Formula, Space group, Theory, Net moment [μB per atom]
monoclinic Ag3P11, No. 8, hybrid DFT (HSE06), 0.00